R-3m Sb(0001) on Fm-3m SrCl2(111) | r2SCAN+rVV10 | shortest distance across 3.60 Å | interface dipole 0.0151 eV
cubic KF(100)/rhombohedral Sr3P2O8(01-15) interface, coincidence cell 2 | r2SCAN+rVV10 | work of separation 0.517 J/m² | shortest distance across 2.41 Å | interface dipole -1.85 eV
tetragonal NbRu(101)/cubic ZnS(110) interface | r2SCAN+rVV10 (remark: this method failed a lab check: work of separation) | work of separation 2.03 J/m²
In0.1875Ga0.8125As0.625Sb0.375/Al0.5625Ga0.4375As0.375Sb0.625 heterojunction grown on InP(001) | HSE06 + spin-orbit coupling | electron barrier from the first layer into the second 0.735 eV | hole barrier from the first layer into the second 0.0824 eV | calculated first layer's gap 0.552 eV | calculated second layer's gap 1.37 eV